First-principles data

## gallium zinc oxide (amorphous, 1 Ga per 1 Zn), Zn atom (bonded to 3 O and 1 H; to 4 O without the defect; 1.73 Å from the defect) at an O vacancy with one H 2.2 Å away (charge -1; as H on metal; the missing O was bonded to 1 Ga and 3 Zn; the metals nearest to the vacant site are Ga at 1.5 Å, Zn at 1.7 Å, Zn at 1.8 Å, Zn at 2.0 Å and Ga at 3.3 Å)
r2SCAN results
remark: not checked against measurements; a learned potential made the glass; metals trap two of the electrons; without the cell's charged background, about 0.2 eV higher per unit of positive charge; with the core hole its sign may differ
initial-state ΔBE(Zn 1s) vs. the Zn mean in the defect-free film: 0.40 eV
Zn 1s binding energy shift in the initial-state approximation, relative to the same atom without the defect: 0.73 eV

## a-In–Ga–Zn–O with cation ratio In:Ga:Zn = 5:1:6, Zn atom (with a share of the trapped electrons; neighbours O at 1.97, 2.01 and 2.16 Å; nearest metal In at 2.71 Å; 1.57 Å from the defect) at an O vacancy (charge 0; the missing O was bonded to 3 In and 1 Zn; nearest metals Zn at 1.6 Å, In at 2.1 Å, In at 2.3 Å, In at 2.8 Å and In at 2.9 Å)
r2SCAN results
remark: not checked against measurements; a learned potential made the glass; with the core hole its sign may differ
initial-state ΔBE(Zn 1s) vs. the Zn mean in the defect-free film: 1.05 eV
Zn 1s binding energy shift in the initial-state approximation, relative to the same atom without the defect: 0.80 eV

## indium zinc oxide (amorphous, 1 In per 5 Zn), Zn atom (bonded to 5 O; to 4 O without the defect; 3.70 Å from the defect) at an O vacancy with one H 2.6 Å away (charge +1; as H on metal; the missing O was bonded to 1 In and 3 Zn; the metals nearest to the vacant site are Zn at 2.4 Å, Zn at 2.6 Å, Zn at 2.7 Å, In at 2.9 Å and Zn at 3.1 Å)
r2SCAN results
remark: not checked against measurements; a learned potential made the glass; includes a lasting rearrangement of the glass; without the cell's charged background, about 0.2 eV higher per unit of positive charge; with the core hole its sign may differ
initial-state ΔBE(Zn 1s) vs. the Zn mean in the defect-free film: -0.14 eV
Zn 1s binding energy shift in the initial-state approximation, relative to the same atom without the defect: -0.02 eV

## indium zinc oxide (amorphous, 1 In per 2 Zn), Zn atom (bonded to 4 O; 2.88 Å from the defect) at an O vacancy (charge +2; the missing O was bonded to 2 In and 2 Zn; nearest metals Zn at 1.7 Å, In at 2.2 Å, In at 2.3 Å, Zn at 2.9 Å and Zn at 3.2 Å)
r2SCAN results
remark: not checked against measurements; a learned potential made the glass; without the cell's charged background, about 0.2 eV higher per unit of positive charge; with the core hole its sign may differ
initial-state ΔBE(Zn 1s) vs. the Zn mean in the defect-free film: 0.36 eV
Zn 1s binding energy shift in the initial-state approximation, relative to the same atom without the defect: 0.06 eV